Computed values

Formula; Symmetry; Case; Functional; Remark; N adsorption energy (RPBE) [eV]
iron carbide (Fe₃C); No. 182; (101̄1) surface plane; RPBE; -; -0.60
ZrRu₆AlC₂; No. 123; -; RPBE; −0.80 eV on another face; -1.17